DFT results

When SrCaVO3 (space group P2/c, #13) (2:2 superlattice) is calculated with PBEsol (remark: not the ground state), the net magnetic moment μ is 0.48 μB per atom. We ran WC on Sr2MnZnO2S2 (space group P3m1, #156) and found that its net magnetic moment μ is 0.62 μB per atom. We ran HISS on BaCo3Pb2 (space group P6/mmm) (remark: doubtful: the cell isn't fully relaxed) and found that its net magnetic moment μ is 1.09 μB per atom. We ran r2SCAN on a 2D sheet of Mn2Ga2Se5 (two monolayers stacked with a 180° twist, selenium above deeper-lying selenium) and found that its net magnetic moment μ is 1.11 μB per atom. When Ti2Cu3 (space group P4/nmm) is calculated with LDA, the net magnetic moment μ is 0.04 μB per atom. We ran HSE06 on LiSmSe2 (space group R-3m) and found that its net magnetic moment μ is 1.25 μB per atom. We ran r2SCAN on FeCoNi2 (space group P4/mmm, #123) and found that its net magnetic moment μ is 1.49 μB per atom. We ran LDA (VWN) on MnSnNi6 (space group P4/mmm, #123) (1:1 superlattice) and found that its net magnetic moment μ is 0.53 μB per atom.